DFT results

Fe3MnTa2 in P63/mmc, #194 by r²SCAN → volume 13.5 Å³/atom